{"compound": "bare Ru(0001) versus 4H-SiC(0001), with one H on each top Si atom", "system": "initial uptake of tricarbonyl(trimethylenemethane)ruthenium with no inhibitor, precursor supplied at 10 Pa", "method": "transition-state theory on r²SCAN+rVV10 (no better than guessing on published processes)", "remark": "this method missed its lab check on sticking probabilities; first steps on ideal surfaces, not a film's selectivity; this approach missed its lab check on selectivity; uptake on Ru(0001) may be too high", "log10 relative uptake rate of Ru(0001) with respect to the H-terminated surface of SiC at 150 °C": 22.9, "log10 relative uptake rate of Ru(0001) with respect to the H-terminated surface of SiC at 250 °C": 19.1, "log10 relative uptake rate of Ru(0001) with respect to the H-terminated surface of SiC at 350 °C": 16.4}